{"compound": "O-site C with added H close to the a-SiO2/a-InGaZnO4 interface", "system": "d_int = 1.2 Å (in a-SiO2, from interface #1)", "method": "HSE06", "remark": "one site in one model; the passivant doesn't stay bonded at the defect; includes a wider rearrangement of the stack; an unsure charge correction; this method missed its lab check", "transition level above valence band of amorphous InGaZnO4 (+7/+5) [eV]": 1.10, "transition level above valence band of amorphous InGaZnO4 (+5/0) [eV]": 2.40}
{"compound": "O-site N with added H close to the a-Al2O3/a-InGaZnO4 interface", "system": "d_int = 6.6 Å (in a-InGaZnO4, from interface #2)", "method": "r2SCAN", "remark": "one site in one model; one charge is only metastable; the glass itself may hold the carrier; the passivant doesn't stay bonded at the defect; includes a wider rearrangement of the stack; an unsure charge correction; the same calculation in HSE06 missed its lab check", "transition level above valence band of amorphous InGaZnO4 (+4/+3) [eV]": 1.67}
{"compound": "Ga-site Al with added F close to the a-HfO2/a-InGaZnO4 interface", "system": "d_int = 2.9 Å (in a-InGaZnO4, from interface #1)", "method": "r2SCAN", "remark": "one site in one model; a metastable level in HSE06; involves a charge at which the stack's own anions bond to each other; the same calculation in HSE06 missed its lab check", "transition level above valence band of amorphous InGaZnO4 (+1/0) [eV]": 0.40}